Crystal & Space group & System & Functional & Remark & Result \\
\hline
Cu$_{9}$IrAg$_{2}$Ni$_{3}$ & #8 & - & HSE06 & doubtful: it includes the strain energy of another functional's geometry & heat of formation 0.14 eV/atom \\
SrCa2NP & P4/mmm & - & LDA (VWN) & - & calculated band gap E$_{g}$ 0.30 eV \\
GeSb4S7 & P-3m1 & - & rev-vdW-DF2 & - & heat of formation -0.33 eV/atom \\
GeCO4 & I-4 & - & PBEsol & without LO-TO splitting & highest phonon wavenumber at q = 0 (without LO–TO splitting) 992 cm^-1 \\
Al$_{3}$Ni$_{2}$Ru & #164 & - & MS-PBEl & - & electronic density of states near the Fermi level (within about 0.2 eV) 0.508 states/eV per atom \\
Rb2NbO3F & I4mm & - & LDA & doubtful & electron band mass 0.40 m0 \\
Mg$_{2}$Ba$_{2}$SiGe & #26 & - & B3LYP & - & calculated band gap E$_{g}$ 0.86 eV \\
Sn$_{2}$In$_{3}$PtSr$_{3}$ & #189 & under uniaxial strain of +1% in the [0001] direction & revTPSS & - & electronic density of states near the Fermi level (within about 0.2 eV) 0.379 states/eV per atom \\